{"compound": "NiMnF6", "space_group": "Fm-3m", "method": "r2SCAN+U", "lead of parallel spins with both orders on one structure [meV per magnetic atom]": 31.9, "change of the lead of parallel spins for each 1% more volume [meV per magnetic atom]": -0.97, "excess volume of parallel spins over the opposed order [%]": -0.28, "size of the moments with parallel spins over that in the opposed order": 1.01}